We ran r2SCAN+rVV10//rev-vdW-DF2 on Ru(CH₂CHCH₂)₂(ads) → Ru(CH₂CHCH₂)(ads) + CH₂CHCH₂(ads) on Ru(0001) (remark: the same calculation in rev-vdW-DF2 missed its lab check; the barrier may be far too high, as the path may not begin at the reactant's lowest pose) and found that its activation barrier from the adsorbed reactant is 0.71 eV.
When the H-transfer step from adsorbed BHCl to the Mo(110) surface, BHCl* → BCl* + H* is calculated with RPBE//rev-vdW-DF2, the activation barrier from the adsorbed reactant is 0.14 eV.